Calculated properties

With TASK on r²SCAN geometries, we obtain for AlN (hexagonal, P63mc) with 6.25% Te occupancy on the N site (3.0×10²¹ cm⁻³) (neutral dopants in a periodic supercell, undoped r2SCAN lattice parameters, without SOC) (remark: not checked against measurements; the structure may be peculiar to so small a cell) a computed centroid of the lowest minority-spin in-gap impurity band above the VBM of 0.30 eV, a computed minimum energy of the lowest spin-minority impurity band in the band gap, measured from the valence band maximum of -0.07 eV, a computed upper edge of the lowest impurity band for minority spin in the forbidden gap relative to the valence-band top of 1.43 eV, an occupancy of the lowest minority-spin impurity band in the band gap of 100 %, a percentage of the lowest minority-spin impurity band in the gap residing on Te of 43 % and a contribution from atoms neighbouring the Te impurity to the lowest-lying minority-spin defect band in the gap of 8 %.
With LAK on r²SCAN geometries, we obtain for Zn2SnO4 (P4122) with Ta replacing 12.5% of the Zn atoms, i.e. 3.1×10²¹ Ta atoms per cm³ (neutral dopant in a periodic supercell, site coordinated by 6 O, undoped r2SCAN lattice parameters, site symmetry 1, without SOC) (remark: not checked against measurements; its carriers are neither clearly free nor bound) a computed centroid of the lowest minority-spin in-gap impurity band above the VBM of 0.22 eV, a computed minimum energy of the lowest spin-minority impurity band in the band gap, measured from the valence band maximum of 0.09 eV, a computed upper edge of the lowest impurity band for minority spin in the forbidden gap relative to the valence-band top of 0.34 eV, an occupancy of the lowest minority-spin impurity band in the band gap of 100 %, a percentage of the lowest minority-spin impurity band in the gap residing on Ta of 1 % and a contribution from atoms neighbouring the Ta impurity to the lowest-lying minority-spin defect band in the gap of 10 %.
Calculations on cubic BN (F-43m) with Cd on 6.25% of the B sites (5.3×10²¹ cm⁻³) (periodic array of neutral dopants, at the undoped r2SCAN lattice, no spin-orbit coupling) with r2SCAN (remark: not checked against measurements; its carriers are neither clearly free nor bound; the valence band edge is ill-defined) yield a computed centroid of the lowest minority-spin in-gap impurity band above the VBM of 0.19 eV, a computed minimum energy of the lowest spin-minority impurity band in the band gap, measured from the valence band maximum of -0.02 eV, a computed upper edge of the lowest impurity band for minority spin in the forbidden gap relative to the valence-band top of 0.94 eV, an occupancy of the lowest minority-spin impurity band in the band gap of 96 %, a percentage of the lowest minority-spin impurity band in the gap residing on Cd of 25 % and a contribution from atoms neighbouring the Cd impurity to the lowest-lying minority-spin defect band in the gap of 47 %.